Calculated properties

Ir3Cu (Cmmm, No. 65) by PBEsol+SOC => average DOS within approximately ±0.4 eV of the Fermi level 1.246 states/eV per atom
Cu2MgGeSeTe3 (Cm, No. 8) by M11-L => calculated min. direct gap 0.564 eV